Computed values

Task: estimate the transition-state theory on rev-vdW-DF2//r²SCAN+rVV10 result for the reaction Ru(tmm)(CO)3 → Ru(tmm)(CO)2* + CO (Ru(tmm)(CO)3 = tricarbonyl(trimethylenemethane)ruthenium) at a full inhibitor layer of acetic acid (bound by AcOH + OH* → C2H3O2* + H2O; 4.1 per nm²), less one molecule per cell, on amorphous TiO2 with 4.1 OH per nm² (1.46 nm² cell, gas at 10 Pa) (remark: not checked against measurements; from a constrained structure, not a true saddle; one patch of a glass that a learned potential made; with estimated vibrations).
Answer: log10 of the rate constant of the reaction from the adsorbed state in s⁻¹ (250 °C) -3.3

Task: estimate the transition-state theory on optB88-vdW//r²SCAN+rVV10 result for the reaction HfCp(OMe)3 → Hf(C5H5)(OMe)2* + OMe* (HfCp(OMe)3 = (cyclopentadienyl)trimethoxohafnium) on (0001) surface of wurtzite CoO bearing 5.7 bridging OH groups per square nanometre, representing cobalt native oxide (1.40 nm² slab cell, gas phase at 10 Pa) (remark: r2SCAN+rVV10 missed its lab check on sticking probabilities; includes a rearrangement of the surface; other bonds change too; the saddle may be that of another motion; this method nearly closes the oxide's gap; with estimated vibrations).
Answer: log10 of the rate constant of the reaction from the adsorbed state in s⁻¹ (250 °C) 10.9

Q: What does transition-state theory on HSE06-D3(BJ)//r²SCAN+rVV10 give for the reaction O-H* + Hf(OtBu)4 → O-Hf(OtBu)3* + tBuOH (Hf(OtBu)4 = tetrakis(tert-butoxo)hafnium) at a full inhibitor layer of ethanol (bound by EtOH + OH* → C2H5O* + H2O; 5.9 per nm²) on non-crystalline HfO2 with 6.7 surface OH groups per square nanometer (1.19 nm² slab cell, gas phase at 10 Pa) (remark: not checked against measurements; a lower path may exist; crowded by its periodic images; from a constrained structure, not a true saddle; one patch of a glass that a learned potential made; with estimated vibrations)?
A: The log10 of the rate constant of the reaction from the adsorbed state in s⁻¹ (250 °C) is -46.2.

Task: estimate the transition-state theory on HSE06-D3(BJ)//r²SCAN+rVV10 result for the reaction MoO2Br2 → MoO2Br2* (in which the surface's Si-N bond parts) at a full inhibitor layer of acetic acid (bound by AcOH + NH2* → C2H3O2* + NH3; 4.3 per nm²), less one molecule per cell, on a-Si3N4 with 4.3 NH2/nm² and 4.3 NH/nm² (1.16 nm² slab cell, gas phase at 10 Pa) (remark: not checked against measurements; its edge-sharing tetrahedra may be unusually reactive; one patch of a glass that a learned potential made; the slab has a lower form; with estimated vibrations).
Answer: log10 of the rate constant of the reaction from the adsorbed state in s⁻¹ (400 °C) 3.7

Task: estimate the transition-state theory on rev-vdW-DF2//r²SCAN+rVV10 result for the reaction [C2H2N3]* + MoCl5 → Cl* + [C2H2N3]MoCl4* at a full inhibitor layer of 1,2,4-triazole (bound by triazole → C2H2N3* + ½ H2; 5.6 per nm²) on bare TiN(100) (1.78 nm² cell, gas at 10 Pa) (remark: not checked against measurements; from a constrained structure, not a true saddle; its electronic state is in doubt; with estimated vibrations).
Answer: log10 of the rate constant of the reaction from the adsorbed state in s⁻¹ (400 °C) -24.4

Q: What does transition-state theory on rev-vdW-DF2//r²SCAN+rVV10 give for the reaction MoO2Cl2 → MoO2Cl* + Cl* at a full inhibitor layer of butylamine (bound by BuNH2 → C4H10N* + ½ H2; 5.9 per nm²), less one molecule per cell, on clean Mo(110) surface (1.54 nm² slab cell, gas phase at 10 Pa) (remark: not checked against measurements; from a constrained structure, not a true saddle; the adsorbed precursor is ionized, so this holds only at about one per cell; the inhibitors move aside, over an unknown barrier; the rate leaves out the wait in a deeper state, so may be far too fast; the top may be a constrained point on the way into the layer; with estimated vibrations)?
A: The log10 of the rate constant of the reaction from the adsorbed state in s⁻¹ (400 °C) is 1.6.

Task: estimate the transition-state theory on rev-vdW-DF2//r²SCAN+rVV10 result for the reaction Ru(tmm)(CO)3 → Ru(CO)3* + tmm* (Ru(tmm)(CO)3 = tricarbonyl(trimethylenemethane)ruthenium) on bare W(110) (1.13 nm² cell, gas at 10 Pa) (remark: this method missed its lab check on sticking probabilities; a higher saddle may lie on the way; the adsorbed molecule has a nearly broken bond; with estimated vibrations).
Answer: log10 of the rate constant of the reaction from the adsorbed state in s⁻¹ (250 °C) 4.3

Task: estimate the transition-state theory on HSE06-D3(BJ)//r²SCAN+rVV10 result for the reaction [C2H3O2]* + Mo(CO)6 → [C2H3O2]Mo(CO)5* + CO at a full inhibitor layer of acetic acid (bound by AcOH + OH* → C2H3O2* + H2O; 3.4 per nm²), less one molecule per cell, on non-crystalline SiO2 with 4.1 surface OH groups per square nanometer (1.45 nm² slab cell, gas phase at 10 Pa) (remark: not checked against measurements; one patch of a glass that a learned potential made; the slab has a lower form; with estimated vibrations).
Answer: log10 of the rate constant of the reaction from the adsorbed state in s⁻¹ (250 °C) -0.8

Task: estimate the transition-state theory on rev-vdW-DF2//r²SCAN+rVV10 result for the reaction Mo(cht)(CO)3 → Mo(cht)(CO)2* + CO (Mo(cht)(CO)3 = tricarbonyl(cycloheptatriene)molybdenum) at a full inhibitor layer of butylphosphonic acid (bound by BuPO3H2 + OH* → PC4H10O3* + H2O; 5.4 per nm²) on non-crystalline Al2O3 with 7.2 surface OH groups per square nanometer (1.11 nm² slab cell, gas phase at 10 Pa) (remark: not checked against measurements; from a constrained structure, not a true saddle; one patch of a glass that a learned potential made; the reference layer relaxed to a lower form; the slab has a lower form; with estimated vibrations).
Answer: log10 of the rate constant of the reaction from the adsorbed state in s⁻¹ (250 °C) -122.9

Task: estimate the transition-state theory on rev-vdW-DF2//r²SCAN+rVV10 result for the reaction Hf(OtBu)4 → Hf(OtBu)3* + OtBu* (Hf(OtBu)4 = tetrakis(tert-butoxo)hafnium) at a full inhibitor layer of 3-hexyne (bound by hexyne → C6H9* + ½ H2; 3.2 per nm²) on bare Ru(0001) (1.57 nm² cell, gas at 10 Pa) (remark: not checked against measurements; from a constrained structure, not a true saddle; the inhibitors move aside, over an unknown barrier; with estimated vibrations).
Answer: log10 of the rate constant of the reaction from the adsorbed state in s⁻¹ (250 °C) -40.9

Task: estimate the transition-state theory on rev-vdW-DF2//r²SCAN+rVV10 result for the reaction O-H* + MoO2Cl2 → O-MoO2Cl* + HCl at a full inhibitor layer of butylphosphonic acid (bound by BuPO3H2 + OH* → PC4H10O3* + H2O; 4.5 per nm²) on hydroxylated m-ZrO2(-111) surface (4.5 bridging OH/nm²) (1.33 nm² slab cell, gas phase at 10 Pa) (remark: not checked against measurements; from a constrained structure, not a true saddle; the reference layer relaxed to a lower form; with estimated vibrations).
Answer: log10 of the rate constant of the reaction from the adsorbed state in s⁻¹ (400 °C) -15.5

Task: estimate the transition-state theory on ωB97M-V//r²SCAN+rVV10 result for the reaction N-H* + Ru(dmbd)(CO)3 → N-Ru(CO)3(dmbd·H)* (Ru(dmbd)(CO)3 = tricarbonyl(2,3-dimethylbutadiene)ruthenium) on AlN(0001) with θ(NH2) = 0.75 and θ(NH3) = 0.25 per top-layer Al atom (1.00 nm² slab cell, gas phase at 10 Pa) (remark: r2SCAN+rVV10 missed its lab check on sticking probabilities; the polar slab has an unscreened field; with estimated vibrations).
Answer: log10 of the rate constant of the reaction from the adsorbed state in s⁻¹ (250 °C) -11.7

Q: What does transition-state theory on HSE06-D3(BJ)//r²SCAN+rVV10 give for the reaction BuPO3H2 → O2P(OH)Bu* + H* (by O-H scission; BuPO3H2 = butylphosphonic acid) on non-crystalline Ta2O5 with 4.7 surface OH groups per square nanometer (1.27 nm² slab cell, gas phase at 10 Pa) (remark: r2SCAN+rVV10 missed its lab check on sticking probabilities; one patch of a glass that a learned potential made; the slab has a lower form; with estimated vibrations)?
A: The log10 of the rate constant of the reaction from the adsorbed state in s⁻¹ (250 °C) is 11.0.

Q: What does transition-state theory on rev-vdW-DF2//r²SCAN+rVV10 give for the reaction O-[C3H9Si]* + MoO2Cl2 → O-MoOCl2(O[C3H9Si])* at a full inhibitor layer of (dimethylamino)trimethylsilane (bound by SiMe3(NMe2) + H* → SiC3H9* + C2H7N; 2.7 per nm²) on amorphous MoO3 with 4.1 × 10¹⁴ OH/cm² (model of Mo native oxide) (1.46 nm² slab cell, gas phase at 10 Pa) (remark: not checked against measurements; from a constrained structure, not a true saddle; one patch of a glass that a learned potential made; with estimated vibrations)?
A: The log10 of the rate constant of the reaction from the adsorbed state in s⁻¹ (400 °C) is 5.7.

Task: estimate the transition-state theory on rev-vdW-DF2//r²SCAN+rVV10 result for the reaction Si-H* + RuCpEt(CO)2 → Si-Et* + RuH(C5H5)(CO)2 (RuCpEt(CO)2 = dicarbonyl(cyclopentadienyl)(ethyl)ruthenium) on 2×1-reconstructed Si(100) with both atoms of each dimer terminated by one H apiece (1.18 nm² slab cell, gas phase at 10 Pa) (remark: this method missed its lab check on sticking probabilities; a lower path may exist; with estimated vibrations).
Answer: log10 of the rate constant of the reaction from the adsorbed state in s⁻¹ (250 °C) -5.9

Task: estimate the transition-state theory on optB88-vdW//r²SCAN+rVV10 result for the reaction CoCp2 → C10H9Co* + H* (by C-H scission; CoCp2 = bis(cyclopentadienyl)cobalt) at a full inhibitor layer of butanethiol (bound by BuSH → C4H9S* + ½ H2; 6.1 per nm²) on bare Cu(111) (1.48 nm² cell, gas at 10 Pa) (remark: not checked against measurements; a structure isn't fully relaxed; a surface atom is drawn up, over an unknown barrier; from a constrained structure, not a true saddle; includes a rearrangement of the surface; the inhibitors move aside, over an unknown barrier; with estimated vibrations).
Answer: log10 of the rate constant of the reaction from the adsorbed state in s⁻¹ (250 °C) -23.5